formula  symmetry  case  theory  remark  result
L12 TiPd3  Pm-3m  +3% uniaxial strain along [111]  DFT-r2SCAN  doubtful: the average over energy may be far from the value at the Fermi level itself, and can even change the other way  density of states within about 0.2 eV of the Fermi energy 0.544 states/eV per atom; Fermi-surface average of v_F 2.199 10⁵ m/s
Pt2Rh  P-3m1  -  r2SCAN+SOC  -  density of states within about 0.2 eV of the Fermi energy 1.689 states/eV per atom; Fermi-surface average of v_F 3.494 10⁵ m/s
orthorhombic Nb2AlC2  Immm, #71  at the lattice parameters of ZrNb2C2  DFT-r2SCAN  -  density of states within about 0.2 eV of the Fermi energy 0.477 states/eV per atom
AgInSe2  R-3m  +0.75% biaxial strain in the (11-20) plane  TM  -  density of states within about 0.2 eV of the Fermi energy 0.256 states/eV per atom; Fermi-surface average of v_F 3.549 10⁵ m/s
Pd6Ag2B  Fm-3m  -  DFT-r2SCAN  doubtful  density of states within about 0.2 eV of the Fermi energy 0.299 states/eV per atom
orthorhombic ZnCuSr2  Amm2, #38  -  DFT (LDA)  -  density of states within about 0.2 eV of the Fermi energy 0.616 states/eV per atom; Fermi-surface average of v_F 4.566 10⁵ m/s
V3Pd2  I4/mmm  -  r2SCAN+SOC  -  density of states within about 0.2 eV of the Fermi energy 0.841 states/eV per atom
Cd3GeN  Pm-3m  -  DFT-PBEsol  -  density of states within about 0.2 eV of the Fermi energy 0.473 states/eV per atom; modulus of rigidity (Hill average) 12.48 GPa; Young's modulus (Voigt–Reuss–Hill average) 35.63 GPa; C11 101.2 GPa; C12 73.17 GPa; C44 11.55 GPa